First-principles data

Formula  System  Functional  Remark  Relaxation volume in charge state 0 [Å³]  Strain derivative of the formation energy in charge state 0 under tensile biaxial strain in the (001) plane [meV/%]  Strain derivative of the defect formation energy under uniaxial tension along [100], charge state 0 [meV/%]
baddeleyite-type HfO₂  (Y_{Hf}–Sc_{Hf}) defect complex, lowest-energy configuration for each charge state  DD-r2SCAN  not checked against measurements  8.7  -140  -85
m-ZrO₂  (Si_{Zr}–Ge_{Zr}) defect complex, lowest-energy configuration for each charge state  HSE06 hybrid DFT  not checked against measurements  -3.2  219  -1